When Rh(PF3)(ads) on P-precovered Rh(111) with an P areal density of 6.0 × 10^14 cm⁻² (1.01 nm² surface supercell) is calculated with rev-vdW-DF2 (remark: this method missed its lab check on clean surfaces), the formation energy referenced to solid Rh and gas-phase HF, PH3 and H2 is -2.77 eV.

We ran optB88-vdW//rev-vdW-DF2 on H* on Mo(321) with 3.0 pre-adsorbed (CH3)3CN* per nm² (1.67 nm² surface supercell) (remark: the same calculation in rev-vdW-DF2 missed its lab check on clean surfaces; the layer has a lower arrangement that the search missed; the search may have missed a lower arrangement of the layer) and found that its ΔEf (vs. H2(g)) is -0.84 eV.